Q: What does MVS give for NaAuPbTe2 [P-1]?
A: The computed max. energy gap near EF is 1.569 eV and the computed occupied-unoccupied gap is 1.569 eV.

Q: What does LAK give for B4As3P [P-43m]?
A: The threshold energy for strong absorption (10 per micrometer) is 3.741 eV, the reflectivity at 589 nm is 26.20 %, the n at 589 nm is 3.097, the extinction coefficient at 589 nm is 0.009, the n at 193 nm is 3.469 and the extinction coefficient at 193 nm is 3.994.

Task: estimate the vdW-DF2 result for scandium substituting for indium in beta-InSe (1 in 16) (remark: doubtful: it includes the strain energy of another functional's geometry).
Answer: ΔE_sub -2.07 eV

Task: estimate the r²SCAN result for a thin film exposing the (10-10) face of SnAs (about 10 Å thick, with Au for the outermost As) (remark: doubtful).
Answer: density of states N(E) averaged over approximately EF ± 0.2 eV 0.262 states/eV per atom

Task: estimate the HSE06 result for a neutral nitrogen-site vacancy (next to 1 In and 5 Sc) in Sc5In3N8 [#65] (32-atom cell).
Answer: computed max. energy gap near EF 1.254 eV and computed occupied-unoccupied gap 0.000 eV

Task: estimate the LDA result for MoVS3Se [Pmm2].
Answer: density of states N(E) averaged over approximately EF ± 0.4 eV 0.545 states/eV per atom

Task: estimate the PBEsol result for the (001) FrAlPo2 surface [#15] (12.3 Å film).
Answer: γ_surf 0.30 J m⁻²

Q: What does MACE-MPA-0 (machine-learned potential) give for LaPd3RhHg [R3m]?
A: The heat of formation is -0.53 eV atom⁻¹.